DFT results

AuSiYb (Imm2) / r2SCAN meta-GGA / density of states at the Fermi energy: 0.52 per eV per atom
Mo<sub>4</sub>Sc<sub>3</sub> (I4/mmm) / r2SCAN meta-GGA / plasma frequency ω<sub>p</sub>: 3.98 eV / root mean square (RMS) electron velocity on the Fermi surface: 3.76 ×10⁵ m/s / product of resistivity and mean free path: 12.5 ×10⁻¹⁶ Ω m² / minimum plasma frequency: 2.10 eV / maximum plasma energy ħω_p: 4.65 eV / ρ<sub>0λ</sub> along the best axis: 9.33 ×10⁻¹⁶ Ω m²
Rh<sub>12</sub>ScTi<sub>3</sub> (P4/mmm) / r2SCAN meta-GGA / density of states at the Fermi energy: 0.95 per eV per atom
Ge<sub>3</sub>Ir<sub>4</sub>SbSr<sub>2</sub> (P-4m2) / r2SCAN meta-GGA / mean atoms-in-molecules (AIM) basin volume for Sr: 17.1 Å^3 / mean atoms-in-molecules (AIM) basin volume for Ir: 23.6 Å^3 / mean atoms-in-molecules (AIM) basin volume for Ge: 15.9 Å^3 / mean atoms-in-molecules (AIM) basin volume for Sb: 19.4 Å^3